DFT results

## monoclinic Sc2Rh3Ge5 (C2/c)
a learned potential, on a structure that the potential relaxed and DFT didn't results
volume of the MLFF-optimized structure without DFT optimization: 16.59 Å³/atom
MLFF formation energy E_form of the MLFF-optimised structure without DFT re-optimisation: -0.680 eV per atom
energy relative to competing phases from a machine-learning potential, on a geometry optimized with the potential but not with DFT: 91 meV atom⁻¹